We ran AM05 on anti-CdI2-type Ti2O [P-3m1] and found that its volume per atom is 11.9 Å3/atom.
When Mo3S2Se4 [#164] is calculated with optB86b-vdW, the volume per atom is 19.4 Å3/atom.